Simulation summary

Within r²SCAN+rVV10, K3NaZn12O14 (Pm, monoclinic) is found to have a computed band-gap energy of 1.18 eV.
Within HSE, BaSrLaAlO5 (Pbcm, orthorhombic) is found to have a computed band-gap energy of 5.39 eV.